Calculated properties

[r2SCAN] BaPt2 [Fd-3m], (311) surface: surface energy per unit area = 0.94 J m-2
[r2SCAN+rVV10] CuHg2InSe4 [I-42m]: density ρ = 7.01 g/cm3, energy relative to competing phases = 11 meV atom⁻¹, cohesive energy (E_coh) = 2.77 eV atom⁻¹